{"formula": "fluorinated α-Al2O3(0001), with 10.2 F per nm²", "case": "ligand transfer F* + SiCl2(CH3)2 → Cl* + SiFCl(CH3)2, which hands Cl to a top Al atom (originally bonded to 2 O and 2 F), 1.37 nm² cell", "xc": "RPBE//r2SCAN+rVV10", "remark": "not checked against measurements; the starting site has a lower form", "energy of the most stable bound state found, relative to the separated reactants [eV]": -0.12, "ΔE_reaction, most strongly bound state found to noninteracting products [eV]": -0.04}
{"formula": "vitreous GeS2", "case": "one HF molecule, diffusion bottleneck in a single cell, its center 2.37 Å from the closest atom of the guest-free glass, closest contact d(H–S) = 2.02 Å", "xc": "transition-state theory on r2SCAN+rVV10", "remark": "not checked against measurements; a learned potential made the glass; may hold only below about 10^4 Pa; uncertain by an order of magnitude or more; a real film may be far more permeable", "log10 of that cell's dilute-gas permeability in mol/(m s Pa) at 25 °C": -13.5}
{"formula": "wurtzite AlN", "case": "Hf at the Al position (HfAl), spin state with total moment 1 μB for defect charge 0 and 2 μB for defect charge -1", "xc": "r2SCAN", "remark": "the spin is unsure; such energies were too low in their lab check", "optical ionization energy (vertical) for electron detrapping from charge -1 [eV]": 0.99, "vertical emission energy for recombination of a valence band hole with the defect in charge state -1 [eV]": 3.92}
{"formula": "reaction Al(C2H5)3* → Al(C2H5)2* + C2H5* on the Al/Ni termination of NiAl(110) precovered by iPr-amd at 1.2 per nm²", "case": "1.64 nm² cell, iPr-amd: N,N'-diisopropylacetamidinate", "xc": "optB88-vdW//rev-vdW-DF2", "remark": "the same calculation in rev-vdW-DF2 missed its lab check on clean surfaces' barriers; an earlier saddle may be higher; the clean surface's cell may differ in width", "transition-state destabilization relative to the clean surface, both energies referenced to the gas (positive = less stable) [eV]": 0.60}
{"formula": "amorphous SiO2 surface bearing 4.1 OH groups per nm²", "case": "reaction O-H* + O-SiMe2Cl* → (O)2SiMe2* + HCl (later ligand exchange; following O-H* + SiMe2Cl2 → O-SiMe2Cl* + HCl; the grafted Si is bonded to one O of the surface), in-plane supercell area 1.45 nm²", "xc": "ωB97M-V//r2SCAN+rVV10 with a CCSD(T) cluster correction", "remark": "r2SCAN+rVV10 missed its lab check on barriers; one patch of a glass that a learned potential made", "activation energy [eV]": 1.38, "reverse activation barrier measured from the adsorbed final state [eV]": 1.18}
{"formula": "amorphous InGaZnO_x (In/Ga/Zn molar ratio 2/1/2)", "case": "O atom (bonded to 1 In, 1 Ga and 1 Zn; 3.30 Å from the defect) at interstitial H (charge +1; as a hydroxyl; nearest metals In at 2.6 Å, Zn at 2.7 Å, In at 2.7 Å, Ga at 2.7 Å and In at 3.0 Å)", "xc": "r2SCAN", "remark": "not checked against measurements; a learned potential made the glass; without the cell's charged background, about 0.2 eV higher per unit of positive charge; with the core hole its sign may differ", "initial-state O 1s core-level binding energy shift relative to the O average in the defect-free film [eV]": -0.09, "initial-state O 1s core-level binding energy shift relative to the same atom in the defect-free structure [eV]": 0.06}
{"formula": "an N vacancy with added H near the interface of HfO2 on GaN(0001)", "case": "1.5 Å into the GaN from interface 1, the Ga face, (0001), of GaN against HfO2", "xc": "HISS", "remark": "one site in one model; a metastable level in HSE06; includes a wider rearrangement of the stack; its depth differs with its charge; the same calculation in HSE06 missed its lab check", "thermodynamic charge transition level ε(+1/0) referenced to the GaN valence band maximum [eV]": 2.92, "thermodynamic charge transition level ε(0/-1) referenced to the GaN valence band maximum [eV]": 4.01, "thermodynamic charge transition level ε(-1/-2) referenced to the GaN valence band maximum [eV]": 3.72}
{"formula": "3C-SiC", "sg": "F-43m", "case": "Mo migration by the interstitial mechanism, path: the lowest for long-range travel, charge +1", "xc": "PBEsol", "remark": "not checked against measurements", "lowest principal component of the activation elastic dipole tensor, transition state minus the orientation average of the ground state (positive if the crystal expands) [eV]": -3.2, "intermediate principal value of the saddle-point elastic dipole tensor relative to the orientation-averaged ground state (positive = expansive) [eV]": -1.6, "maximum eigenvalue of the elastic dipole difference P_saddle − ⟨P_gs⟩, with ⟨ ⟩ the average over orientations (positive = expansive) [eV]": 4.7}
{"formula": "pristine Mo(110) slab", "case": "band of the C-H stretch of CH3 bonded to Mo and Si (the lower in wavenumber of 2 such; 2 modes per cell) at the reacting site after the step SiMe3(NMe2) → SiMe3* + NMe2*, 1.1 nm² per periodic cell", "xc": "r2SCAN+rVV10", "remark": "such values missed their lab check in r2SCAN+rVV10; the product may have lower forms", "intensity-weighted centroid of the harmonic frequencies [cm⁻¹]": 2607, "anharmonic wavenumber ν̃_anh (Morse approximation) [cm⁻¹]": 2476, "harmonic vibrational frequency upon H-to-D isotopic substitution [cm⁻¹]": 1905}
{"formula": "Al(CH3CH(CH2)CH3)(EtCp)* → Al(CH3CH(CH2)CH3)* + (EtCp)* at the Al/Ru-terminated RuAl(110) surface", "xc": "r2SCAN+rVV10//rev-vdW-DF2", "remark": "the same calculation in rev-vdW-DF2 missed its lab check; an adsorbate's ring lies on the surface, and has nearly left its metal; the slab's lower magnetic state isn't used", "barrier height from the adsorbed reactant to the transition state [eV]": 0.15}
{"formula": "polar orthorhombic HfO2", "sg": "Pca21, #29", "case": "Zr–H complex (Zr_Hf–H_i), charge +1, C1 symmetry, local vibrational mode: the 2nd highest of 3, a bend or wag of H across its bond to O", "xc": "r2SCAN", "harmonic isotopic shift on replacing ¹⁶O with ¹⁸O at a site 0.97 Å from the defect's H [cm⁻¹]": -2.7}
{"formula": "neutral complex [WO(C4H4O6)(OH)(H2O)] in water", "case": "distorted square pyramidal, doublet, ligand bound by 1 alcohol O and 1 carboxyl O, protonated at alcohol O and carboxyl O; ligand, in any protonation state: L-tartrate", "xc": "ωB97M-V/SMD//B3LYP-D4 with no outer waters", "W spin population": 0.95}